Computed values

Li2InGaSe4 (I-4) was studied in PBE0, where its computed widest gap near the Fermi level equals 3.608 eV and its computed gap between filled and empty levels equals 3.608 eV.
orthorhombic ordered Ge₀.₅Si₀.₅O₂ (Pmmm, no. 47) was studied in GW (G₀W₀@r2SCAN), where its computed widest gap near the Fermi level equals 6.028 eV and its computed gap between filled and empty levels equals 6.028 eV.
Within DFT-HSE06, substitutional lithium on the cadmium site (site 2 of 2) in monoclinic ordered Cd₀.₅Zn₀.₅Se₀.₅Te₀.₅ (Pm, no. 6) (1 of 8 replaced) is found to have a computed widest gap near the Fermi level of 1.615 eV and a computed gap between filled and empty levels of 0.000 eV.
Substitutional germanium on the boron site in cubic AlB₃N₄ (P4̄3m, no. 215) (1 of 12 replaced) was studied in DFT-HSE06, where its computed widest gap near the Fermi level equals 4.520 eV and its computed gap between filled and empty levels equals 0.000 eV.
trigonal SrCa₂O₃ (P3̄m1, no. 164) was studied in DFT-HSE06, where its computed widest gap near the Fermi level equals 4.993 eV and its computed gap between filled and empty levels equals 4.993 eV.
Substitutional selenium on the cadmium site in orthorhombic cadmium stannate (1 of 8 replaced) was studied in DFT-HSE06, where its computed widest gap near the Fermi level equals 1.458 eV and its computed gap between filled and empty levels equals 0.629 eV.
monoclinic ordered W₀.₂₅Mo₀.₇₅Se₁.₅Te₀.₅ (Pm, no. 6) was studied in DFT-HSE06, where its computed widest gap near the Fermi level equals 1.089 eV and its computed gap between filled and empty levels equals 1.089 eV.
monoclinic In₅Ga₂P₄As₃ (Cm, no. 8) was studied in DFT-HSE06, where its computed widest gap near the Fermi level equals 1.032 eV and its computed gap between filled and empty levels equals 1.032 eV.
Within DFT-HSE06, rhombohedral B₂PSb (R3m, no. 160) is found to have a computed widest gap near the Fermi level of 0.882 eV and a computed gap between filled and empty levels of 0.882 eV.
A neutral cesium interstitial in trigonal CsScHgF₆ (P312, no. 149) (27 atoms/cell) was studied in DFT-PBEsol (remark: doubtful), where its computed widest gap near the Fermi level equals 2.092 eV.
Within DFT-HSE06, layered lithium niobite is found to have a computed widest gap near the Fermi level of 2.424 eV and a computed gap between filled and empty levels of 2.424 eV.
Substitutional germanium on the arsenic site (site 2 of 3) in monoclinic Ga₂AlAs₃ (C2, no. 5) (1 of 24 replaced) was studied in DFT-HSE06, where its computed widest gap near the Fermi level equals 1.548 eV and its computed gap between filled and empty levels equals 0.000 eV.
In experiments on undoped MgGeP2 (sphalerite, F-43m), the band gap is 2.0 eV. Within N12-SX, substitutional selenium on the magnesium site in chalcopyrite magnesium germanium phosphide (1 of 8 replaced) is found to have a computed widest gap near the Fermi level of 1.716 eV and a computed gap between filled and empty levels of 1.716 eV.
Substitutional tantalum on the titanium site in a sheet of TiPtSe₄ (1 of 6 replaced) was studied in DFT-HSE06, where its computed widest gap near the Fermi level equals 1.084 eV and its computed gap between filled and empty levels equals 0.000 eV.
Substitutional tin on the germanium site (6-fold site) in rhombohedral Al₆Ge₅ (R3̄c, no. 167) (1 of 20 replaced) was studied in PBEsol+D3(BJ), where its computed widest gap near the Fermi level equals 0.289 eV and its computed gap between filled and empty levels equals 0.289 eV.
monoclinic ordered MgGa₁.₅Al₀.₅O₄ (C2/m, no. 12) was studied in DFT-HSE06, where its computed widest gap near the Fermi level equals 4.909 eV and its computed gap between filled and empty levels equals 4.909 eV.